First-principles data

α-cristobalite SiO2 (101) with silanol number α_OH = 4.9 nm⁻² (single silanols), Fe atom (in C8H17FeN2; bonded to 2 N, and to 2 O of the surface) of the adsorbed product of the step O-H* + Fe(iPr-amd)2 → O-Fe(iPr-amd)* + HiPr-amd (iPr-amd = N,N'-diisopropylacetamidinato), 0.61 nm⁻² coverage by PBEsol ΔSCF on r2SCAN+rVV10 geometries (remark: its lab check passed, but had no case like this; its calibration, in a metal, may not carry over; the product may have lower forms; less sure, as electrons probably drifted into a level that the hole pulls down; about the mean of a spin-split line; functionals disagree widely; less sure for a transition metal in a compound) -> core-level Fe 2p3/2 binding energy (from the vacuum level of the adsorbate-free surface, calibrated to one measured line) 714.03 eV